Calculated properties

Within rev-vdW-DF2, K2PdZnCdCl8 (Cm) (remark: doubtful: it includes the strain energy of another functional's geometry) is found to have a formation energy of -1.4 eV per atom.
Within PBEsol, MnPt3Cu (Cmcm) (remark: not the ground state) is found to have a formation energy of -0.2 eV per atom.
Within r²SCAN+D4, a 2D form of Bi2Sb3GaTe9 (Cm) (number of layers: 1) is found to have a formation energy of -0.1 eV per atom.
Within PBEsol, Ca2Zn3 (Immm) is found to have a formation energy of -0.3 eV per atom.
Sc2NiAg (P4/mmm) was studied in LDA (remark: doubtful: it includes the strain energy of another functional's geometry), where its formation energy equals -0.4 eV per atom.
Within PBEsol, Ti4SbN2S (P-6m2) is found to have a formation energy of -1.5 eV per atom.
Within MACE-MPA-0 (machine-learned potential), BeZn7Te8 (Amm2) is found to have a formation energy of -0.5 eV per atom.
Within r²SCAN, La3Ga6SiGe5 (R3) is found to have a formation energy of -0.5 eV per atom.
CaMgGa3 (I-4m2) was studied in AM05 (remark: doubtful: it includes the strain energy of another functional's geometry), where its formation energy equals -0.4 eV per atom.
TaNb2O6 (P42/mnm) was studied in SevenNet-0 (machine-learned potential), where its formation energy equals -2.5 eV per atom.
HfPtSe3Te (Pm) was studied in r²SCAN+D3(BJ), where its formation energy equals -0.8 eV per atom.
NpO2 (Fm-3m) was studied in MACE-MPA-0 (machine-learned potential), where its formation energy equals -3.3 eV per atom. In experiments on it, the formation enthalpy is -256.7 kcal/mol (298 K, oxygen bomb calorimetry).
Within PBEsol, W4Os8GaSn3 (I4/mmm) is found to have a formation energy of 0.2 eV per atom.
Ba3Mo2O9 (R-3c) was studied in PBEsol, where its formation energy equals -2.6 eV per atom.
Mo3PtS4Te4 (R3m) was studied in HSE06 (remark: doubtful: it includes the strain energy of another functional's geometry), where its formation energy equals -0.5 eV per atom.
CuGe2P3 (Imm2) was studied in PBEsol, where its formation energy equals -0.1 eV per atom.
Within N12, Hf2ZrN (Cmmm) (remark: doubtful: it includes the strain energy of another functional's geometry) is found to have a formation energy of -0.9 eV per atom.
Within LDA, Au4Cu (I4/mmm) (remark: doubtful: it includes the strain energy of another functional's geometry) is found to have a formation energy of 0.0 eV per atom.
Within LDA, KAgInCl6 (C2) (remark: doubtful: it includes the strain energy of another functional's geometry) is found to have a formation energy of -1.3 eV per atom.
Sc2BiSbTe6 (Cm) was studied in r²SCAN+D3(BJ), where its formation energy equals -0.8 eV per atom.
beta′-Mg9Si5 was studied in optB88-vdW (remark: doubtful: it includes the strain energy of another functional's geometry), where its formation energy equals -0.1 eV per atom.
BaPdAlSi2 (I-4m2) was studied in PET-OMAD-S (machine-learned potential), where its formation energy equals -0.6 eV per atom.
Ti6As2O (C2/m) was studied in mBEEF (remark: doubtful: it includes the strain energy of another functional's geometry), where its formation energy equals -1.2 eV per atom.
Within PET-OMAD-S (machine-learned potential), YScCTe (P63mc) is found to have a formation energy of -0.9 eV per atom.